DFT results

According to r2SCAN, rhombohedral rubidium hexafluorotantalate (space group R-3) has an ε∞ (r2SCAN) of 2.12.
According to r2SCAN, orthorhombic SrPa2O6 (space group Cmmm) has an ε∞ (r2SCAN) of 5.21.
At the r2SCAN level, Cs2AgNbS4 (space group Fddd) shows an ε∞ (r2SCAN) of 4.13.
At the r2SCAN level, hexagonal strontium peroxide (space group P63/mmc) shows an ε∞ (r2SCAN) of 2.75.